1. CH3CCHN(CH3)CH3(a) → CH3CCN(CH3)CH3(a) + H(a) on NiAl(110)-Al/Ni: optB88-vdW//rev-vdW-DF2 (remark: the same calculation in rev-vdW-DF2 missed its lab check) activation barrier from the adsorbed reactant 0.78 eV
2. t-phase ZrO2 (space group P42/nmc) with 6.25 cation% Si, clamped to the polar phase's (111) plane at +2% biaxial strain, in its own lowest orientation, one quasi-random Zr30Si2O64 cell: r²SCAN+rVV10 (remark: the tetragonal cell is distorted, and is tetragonal only on average) volume per cation site 34.07 Å³, mean in-plane stress (positive if tensile) 2.7 GPa